We ran GGA-PBE on As_Te (next to 4 Bi and 2 Sb) in BiSbTe₃ in Immm (x_As = 8.33%) and found that its lattice parameter a is 4.428 Å, its unit-cell edge length b is 6.338 Å, its lattice constant c is 23.38 Å, its doped-site bond distance d_avg, averaged over the 6 nearest neighbours is 3.099 Å and its atomic volume change ΔΩ/Ω0 is -1.092 %.
We ran SevenNet-l3i5 (machine-learned potential) on neutral v_In in In₂Ga₅P₇ in Imm2 (relative to the pure elements, supercell of 28 atoms) and found that its energy of formation is 2.8 eV.
When Si_Sb (next to 3 Al and 1 Ga) in ordered Ga₀.₅Al₀.₅Sb in R3m (site fraction 1/14) is calculated with GGA-PBE, the lattice parameter a is 4.365 Å, the lattice constant c is 21.45 Å, the doped-site bond distance d_avg, averaged over the 4 nearest neighbours is 2.456 Å and the atomic volume change ΔΩ/Ω0 is -2.026 %.
When the D019 Ti₃Al (0001) surface (9.2-Å-thick slab) is calculated with GGA-PBEsol, the specific surface energy is 2.2 J m-2.
When the ZrMoIr₂Si₂ (100) surface in Pmn2₁ (3.8-Å-thick slab) is calculated with DFT-LDA, the work function Φ is 4.5 eV.
When neutral v_Ru (next to 1 Ge, 6 Ru and 6 Si) in ordered RuGe₀.₂₅Si₀.₇₅ in R3 (32-atom supercell) is calculated with HSE, the calculated largest eigenvalue gap in the neighborhood of the Fermi level is 0.611 eV and the calculated energy separation between the highest filled and lowest empty states is 0.000 eV.
When a (11-20) film of CdZnS2 (about 8 Å thick (on the ordered crystal's own axes), with Se for the outermost S) is calculated with GGA-PBEsol, the mean NN distance is 2.348 Å, the distance between the outermost atomic planes is 6.913 Å and the nearest-neighbour distance from a substitution site to the rest of the slab is 2.371 Å.
We ran GGA-PBEsol on the Li₃Ga₂ (0001) surface in R3̄m (13.8-Å-thick slab) and found that its extent of the slab's atomic coordinates along the surface normal is 12.55 Å and its smallest interatomic separation is 2.558 Å.
We ran MACE-MPA-0 (machine-learned potential) on the Zn₃STe₂ (112̄0) surface in P3m1 (6.2-Å-thick slab) and found that its specific surface energy is 0.2 J m-2.
When FeSb2 in Pnnm is calculated with DFT-LDA (remark: doubtful), the N(E) within ~0.2 eV of EF is 0.509 states/eV per atom.
When Hg_Al (next to 1 As and 3 P) in ordered AlP₀.₇₅As₀.₂₅ in Amm2 (site fraction 1/16) is calculated with GGA-PBE, the substitution energy E_sub is 2.4 eV.
We ran PET-OMat-S (machine-learned potential) on neutral v_Pd in PdTe₂ in Pa3̄ (supercell size: 24 atoms, chemical potential limit: Te-rich) (remark: doubtful: it includes the strain energy of another functional's geometry) and found that its energy of formation is 0.1 eV.
When the TaP₂ (100) surface in C2/m (7.7-Å-thick slab) is calculated with DFT-LDA, the work function Φ is 3.9 eV.
We ran r²SCAN on Li_Si (next to 2 Ge and 2 Si) in Si₂CGe in Pmm2 (site fraction 1/16) and found that its lattice parameter a is 3.246 Å, its unit-cell edge length b is 3.410 Å, its lattice constant c is 5.394 Å, its doped-site bond distance d_avg, averaged over the 4 nearest neighbours is 2.350 Å and its atomic volume change ΔΩ/Ω0 is -3.860 %.
We ran GGA-PBEsol on Sn3CGe2 in P3m1 and found that its ΔEf is 0.5 eV per atom.
We ran GGA-PBEsol on the Au₃Ag₂ (001) surface in Immm (7.2-Å-thick slab) and found that its work function Φ is 4.4 eV.
When Bi_W (site 2 of 2) in ordered Ta₀.₅Nb₀.₅WS₄ in Pmm2 (site fraction 1/4) is calculated with rev-vdW-DF2, the N(E) within ~0.4 eV of EF is 0.366 states/eV per atom.
When Ta₂V₃Si in P6₃/mmc is calculated with GGA-PBEsol, the lattice parameter a is 4.874 Å, the lattice constant c is 8.325 Å, the volumetric mass density is 10.52 g/cm3, the mean NN distance is 2.564 Å and the smallest interatomic separation is 2.377 Å.
When neutral v_Se (next to 1 Mo and 2 W) in WMo₂ReSe₈ in Pmm2 (24-atom supercell) is calculated with PBE+D3(BJ), the N(E) within ~0.4 eV of EF is 0.296 states/eV per atom.
When the (111) surface of SrF2 (Fm-3m) is measured, the surface energy is 0.356 J/m² (single crystal, (111) face, cleavage). We ran GGA-PBEsol on the cubic SrF₂ (111) surface in Fm3̄m (6.7-Å-thick slab) and found that its specific surface energy is 0.4 J m-2.
When the Na₃I₂Br (112̄0) surface in P6̄m2 (6.5-Å-thick slab) is calculated with GGA-PBEsol, the calculated smallest direct gap is 3.542 eV.
When a sheet of Fe₂AsCl in P4mm (3-layer slab) is calculated with PBE+D3(BJ), the cleavage energy is 0.4 J m-2.
When As substituting for S (site 1 of 6) in HgZnS2 in P3m1 (1 in 18) is calculated with r²SCAN, the lattice parameter a is 3.968 Å, the lattice constant c is 20.01 Å, the doped-site bond distance d_avg, averaged over the 4 nearest neighbours is 2.492 Å and the atomic volume change ΔΩ/Ω0 is 0.563 %.
We ran vdW-DF-C09 on neutral v_Ge in ordered Ge₀.₂₅Si₀.₇₅ in Pmn2₁ (+1.5% biaxial (001) strain, 32-atom supercell, Si-rich conditions) (remark: doubtful: it includes the strain energy of another functional's geometry) and found that its energy of formation is 3.6 eV.